We ran r²SCAN+rVV10 on the reaction Ru(EtCp)* + H2 → RuH(EtCp)* + H* (with that H on an atom that held the fragment) on hydroxylated monoclinic ZrO2(-111), with 4.5 bridging OH per nm², carrying the product of O-H* + Ru(EtCp)(dmpd) → O-Ru(EtCp)* + Hdmpd (1.33 nm² of surface per supercell) (remark: the reference surface relaxed to a lower form; the surface rearranged as it relaxed) and found that its length of the new H-O bond in the product is 0.96 Å and its length of the new Ru-H bond in the product is 1.71 Å.